BaZrTe3 (Cmmm, no. 65) / r2SCAN / heat of formation: -1.35 eV/atom
LaYAgCu (P4mm, no. 99) / LDA / N(E) within ~0.2 eV of E_F: 0.908 states/eV per atom / average Fermi velocity: 3.744 10⁵ m/s
CrMo2Pd6Zn3 (Cmmm) / PBEsol+SOC (remark: not the ground state) / net magnetic moment μ: 0.28 μB/atom
In5N4P (R3m, no. 160), pressure: 10 GPa / HSE06 / average volume per atom: 16.0 Å³/atom
BeGePAs (I212121, no. 24) / PBEsol / lowest zone-center optical phonon frequency (negative if imaginary): 111.7 1/cm / directionally averaged lattice thermal conductivity κ_L at 300 K: 38.97 W/m-K / average κ_L at 300 K (isotopically pure): 42.77 W/m-K
KTl2Br3 (Immm) / r2SCAN / average volume per atom: 36.9 Å³/atom
SrPd5 (P6/mmm, no. 191) / r2SCAN (remark: without LO-TO splitting) / highest optical phonon frequency at Γ: 244 1/cm
Ir7Rh (Fm-3m, no. 225) / r2SCAN / unit-cell edge length a: 7.677 Å / mass density: 21.27 g/cm³ / mean nearest-neighbour distance: 2.714 Å